Crystal  System  Functional  Remark  Result
amorphous SiO2 surface bearing 4.1 OH groups per nm²  MoOCl4 adsorbed on a full inhibitor layer of ethanol (bound by EtOH + OH* → C2H5O* + H2O; 3.4 per nm²), less one molecule per cell,, in-plane cell area 1.45 nm²  transition-state theory on r2SCAN+rVV10  not checked against measurements; one patch of a glass that a learned potential made; the slab has a lower form; with estimated vibrations  Ea(molecular desorption, 400 °C) in the Arrhenius rate law 1.01 eV; log₁₀ of the Arrhenius prefactor for desorption of the intact molecule, in s⁻¹, at 400 °C 18.2; 250 °C rate constant for desorption as the intact molecule, as log10(k/s⁻¹) 8.4; 400 °C rate constant for desorption as the intact molecule, as log10(k/s⁻¹) 10.6; 550 °C rate constant for desorption as the intact molecule, as log10(k/s⁻¹) 12.0
NH2/NH-terminated amorphous Si3N4 (4.3 NH2/nm², 4.3 NH/nm²)  PCl3 adsorbed, in-plane cell area 1.16 nm²  transition-state theory on optB88-vdW//r2SCAN+rVV10  not checked against measurements; one patch of a glass that a learned potential made; the adsorbed molecule has a nearly broken bond; the slab has a lower form  Ea(molecular desorption, 250 °C) in the Arrhenius rate law 0.89 eV; 150 °C rate constant for desorption as the intact molecule, as log10(k/s⁻¹) 6.2; 250 °C rate constant for desorption as the intact molecule, as log10(k/s⁻¹) 8.3; 350 °C rate constant for desorption as the intact molecule, as log10(k/s⁻¹) 9.6; 450 °C rate constant for desorption as the intact molecule, as log10(k/s⁻¹) 10.6
clean (110) facet of W  bis(tert-butylimido)bis(dimethylamido)molybdenum adsorbed on a full inhibitor layer of butanethiol (bound by BuSH → C4H9* + S* + ½ H2; 2.7 per nm²), less one molecule per cell,, in-plane cell area 1.48 nm²  transition-state theory on r2SCAN+rVV10  not checked against measurements; with estimated vibrations  Ea(molecular desorption, 250 °C) in the Arrhenius rate law 0.97 eV; log₁₀ of the Arrhenius prefactor for desorption of the intact molecule, in s⁻¹, at 250 °C 19.7; 150 °C rate constant for desorption as the intact molecule, as log10(k/s⁻¹) 8.2; 250 °C rate constant for desorption as the intact molecule, as log10(k/s⁻¹) 10.4; 350 °C rate constant for desorption as the intact molecule, as log10(k/s⁻¹) 11.9
amorphous Al2O3 surface bearing 7.2 OH groups per nm²  pinacolborane adsorbed, in-plane cell area 1.11 nm²  transition-state theory on HSE06-D3(BJ)//r2SCAN+rVV10  not checked against measurements; includes a surface proton's move; one patch of a glass that a learned potential made; the slab has a lower form  Ea(molecular desorption, 250 °C) in the Arrhenius rate law 1.32 eV; 150 °C rate constant for desorption as the intact molecule, as log10(k/s⁻¹) 2.8; 250 °C rate constant for desorption as the intact molecule, as log10(k/s⁻¹) 5.8; 350 °C rate constant for desorption as the intact molecule, as log10(k/s⁻¹) 7.8; 450 °C rate constant for desorption as the intact molecule, as log10(k/s⁻¹) 9.3
amorphous HfO2 surface bearing 6.7 OH groups per nm²  tetrakis(dimethylamido)hafnium adsorbed on a full inhibitor layer of 3-hexyne (bound by hexyne + H* → C6H11*; 2.5 per nm²), less one molecule per cell,, in-plane cell area 1.19 nm²  transition-state theory on optB88-vdW//r2SCAN+rVV10  not checked against measurements; one patch of a glass that a learned potential made; with estimated vibrations  Ea(molecular desorption, 250 °C) in the Arrhenius rate law 1.20 eV; 150 °C rate constant for desorption as the intact molecule, as log10(k/s⁻¹) 4.8; 250 °C rate constant for desorption as the intact molecule, as log10(k/s⁻¹) 7.5; 350 °C rate constant for desorption as the intact molecule, as log10(k/s⁻¹) 9.4
clean (0001) facet of Ru  tetrakis(dimethylamido)molybdenum adsorbed, in-plane cell area 1.01 nm²  transition-state theory on rev-vdW-DF2//r2SCAN+rVV10  this method missed its lab check on desorption; crowded by its periodic images  Ea(molecular desorption, 250 °C) in the Arrhenius rate law 3.71 eV; 150 °C rate constant for desorption as the intact molecule, as log10(k/s⁻¹) -21.3; 250 °C rate constant for desorption as the intact molecule, as log10(k/s⁻¹) -12.9; 350 °C rate constant for desorption as the intact molecule, as log10(k/s⁻¹) -7.2; 450 °C rate constant for desorption as the intact molecule, as log10(k/s⁻¹) -3.0
bare Mo(110)  bis(acetylacetonato)dioxomolybdenum adsorbed on a full inhibitor layer of acetic acid (bound by AcOH → C2H3O* + O* + ½ H2; 3.9 per nm²), 1.54 nm² cell  transition-state theory on rev-vdW-DF2//r2SCAN+rVV10  not checked against measurements; with estimated vibrations  Ea(molecular desorption, 250 °C) in the Arrhenius rate law 2.41 eV; 150 °C rate constant for desorption as the intact molecule, as log10(k/s⁻¹) -6.5; 250 °C rate constant for desorption as the intact molecule, as log10(k/s⁻¹) -1.0; 350 °C rate constant for desorption as the intact molecule, as log10(k/s⁻¹) 2.7